First-principles data

Compound & Symmetry & System & observed & Functional & Remark & E$_f$ [eV/atom] \\
\hline
Co$_3$Fe$_2$Mn$_3$ & Pmm2, No. 25 & - & - & DFT (r2SCAN) & doubtful: it includes the strain energy of another functional's geometry & 0.3 \\
β-O$_7$Si$_2$Y$_2$ & - & - & - & DFT (r2SCAN) & - & -3.6 \\
C2N4O4S3 & C2/c & - & - & DFT-LDA & doubtful: it includes the strain energy of another functional's geometry & -0.2 \\
Hg$_2$Pb$_3$SnTe$_6$ & Cmmm, No. 65 & - & - & BLYP & doubtful: it includes the strain energy of another functional's geometry & -0.2 \\
Cr$_2$N$_3$Ti$_2$ & I4/mmm, No. 139 & - & - & SOGGA & - & -1.2 \\
AlIn$_3$P$_2$Sb$_2$ & Amm2, No. 38 & - & - & PET-OMat-S (machine-learned potential) & - & -0.2 \\
HNaO & P4/nmm, No. 129 & - & HNaO (crystalline II): formation enthalpy -101.99 kcal/mol (298 K) & SevenNet-l3i5+D3(BJ) (machine-learned potential) & - & -1.4 \\
Ca$_2$N$_2$Sn & C2/m, No. 12 & - & - & MS0 & doubtful: it includes the strain energy of another functional's geometry & -0.6 \\
Ba$_3$CoCu$_2$La$_6$ & P-31m, No. 162 & P-31m order with 33% unlike pairs & - & DFT (PBEsol) & - & 0.1 \\
SbSn & Pmna, No. 53 & - & - & hybrid DFT (HSE06) & - & 0.1 \\
Al$_2$In$_3$Sb$_5$ & C2/m, No. 12 & - & - & PET-OMat-S (machine-learned potential) & - & 0.1 \\
α-cristobalite GeO$_2$ & - & - & GeO2 (phase not stated): formation enthalpy -580 kJ/mol (298 K) & DFT (r2SCAN) & - & -1.8 \\
GeS$_7$Sn$_3$Te & P3m1, No. 156 & - & - & hybrid DFT (HSE06) & doubtful: it includes the strain energy of another functional's geometry & -0.2 \\
BaCo$_2$O$_6$Sr & P4/mmm, No. 123 & started as P4/mmm & - & DFT (r2SCAN) & - & -1.9 \\
HfTiRuCo & P4mm & - & - & DFT (r2SCAN) & - & -0.5 \\
As$_2$Ba$_2$CaCd$_2$MgSb$_2$ & Cm, No. 8 & - & - & PET-MAD-S 1.6 (machine-learned potential) & - & -1.0 \\
CoNiAgAl3 & I4/mmm & I4/mmm order with 100% unlike pairs & - & PET-OMat-S (machine-learned potential) & - & -0.4 \\
MgAl2Se4 & Ama2 & - & - & DFT (r2SCAN) & - & -1.1 \\
C$_5$H$_5$NS$_3$ & P-1, No. 2 & - & - & rVV10 & - & 0.0 \\
Br$_2$PdSe$_6$ & P-1, No. 2 & - & - & rev-vdW-DF2 & - & -0.2 \\
AsAu$_2$Cs$_4$Sb & Amm2, No. 38 & - & - & PET-OMat-S (machine-learned potential) & - & -0.5 \\
Cl$_6$Hf$_2$Li & P-31m, No. 162 & - & - & DFT (PBEsol) & - & -1.6 \\
CaNO2Sb & No. 140 & - & - & DFT-LDA & - & -1.7 \\
C$_6$H$_3$I$_2$NTe$_3$ & P-1, No. 2 & - & - & rVV10 & - & 0.2 \\
V4Fe7RhSi4 & P-43m & - & - & DFT (PBEsol) & - & -0.6 \\
SnTa$_2$ & I4/mmm, No. 139 & - & - & DFT (r2SCAN) & - & 0.0 \\
CoAlNO & Pmc21 & - & - & DFT (PBEsol) & not the ground state & -1.1 \\
Ag$_4$Ca$_5$Pd & P4/mmm, No. 123 & - & - & PET-OMAD-S (machine-learned potential) & - & -0.4 \\
Ga2Se3 & P61 & - & Ga2Se3 (phase not stated): formation enthalpy -406 kJ/mol & hybrid DFT (HSE06) & - & -0.7 \\
BaPd$_2$Sb$_2$ & I4/mmm, No. 139 & - & - & hybrid DFT (HSE06) & doubtful: it includes the strain energy of another functional's geometry & -1.0 \\
As$_2$W & Cmc2$_1$, No. 36 & - & - & OFR2 & - & 0.0 \\
rhombohedral Lu$_6$MoO$_{12}$ & R-3, No. 148 & - & - & rMS-RPBEl & doubtful: it includes the strain energy of another functional's geometry & -3.1 \\